{"compound": "amorphous indium gallium zinc oxide with an atomic ratio of In:Ga:Zn = 3:1:1", "system": "O atom (bonded to 3 In and 1 Zn at 1.98 to 2.44 Å), defect-free quenched configuration #3", "method": "LAK on r2SCAN geometries", "remark": "such values missed their lab check; a learned potential made the glass", "¹⁷O quadrupolar coupling constant C_Q [MHz]": 1.64}